Computed values

Within MACE-MPA-0 (machine-learned potential), Sr8RuPt3 (Pm-3m) (remark: without LO-TO splitting) is found to have a highest zone-center phonon frequency of 131 cm⁻¹. Within PET-MAD-S 1.6 (machine-learned potential), tetragonal Au1 Ge1 In2 Sr1 (I4mm) is found to have a formation energy of -0.6 eV per atom. rhombohedral Ge1 Pt2 Si1 Zr2 (R3m) was studied in GGA-PBEsol, where its formation energy equals -1.0 eV per atom. NaCl-type BaTe was studied in PET-OMAD-S (machine-learned potential), where its shear modulus (Hill average) equals 15.68 GPa, its Young's modulus (Hill average) equals 40.08 GPa, its elastic constant C11 equals 72.89 GPa, its elastic constant C12 equals 8.63 GPa, its elastic constant C44 equals 9.27 GPa and its highest zone-centre vibration of the computed cell equals 98.98 cm⁻¹. monoclinic Cl4 Mo1 O1 Tl1 (C2) (biaxial ε<sub>∥</sub> = -1.5%, (100) plane) was studied in HSE, where its theoretical band gap equals 1.6 eV. Within r²SCAN, Rb4AuBr3 (Cmmm) is found to have a formation energy of -1.6 eV per atom. Within r²SCAN, triclinic Ag1 Br1 Cl3 Ga1 (P1) (ε_[100] = +2%, uniaxial) (remark: without LO-TO splitting) is found to have a highest zone-center phonon frequency of 359 cm⁻¹. monoclinic Cu3 Si2 (C2/m) was studied in PET-OMAD-S (machine-learned potential) (remark: without LO-TO splitting), where its highest zone-center phonon frequency equals 310 cm⁻¹. Within r²SCAN, rhombohedral Ba2 Ca1 O3 S3 Zn3 (R3) is found to have a mean electron effective mass of 0.27 electron masses. Ti2Ge (P4/nmm) was studied in GGA-PBEsol, where its volume equals 16 Å³ per atom. gamma-Ge<sub>3</sub>N<sub>4</sub> (Fd-3m) was studied in PBEsol+D3(BJ), where its volume equals 10 Å³ per atom. cubic Ba1 Bi1 Na1 O6 W1 (F-43m) was studied in GGA-PBEsol, where its theoretical smallest direct gap equals 1.742 eV.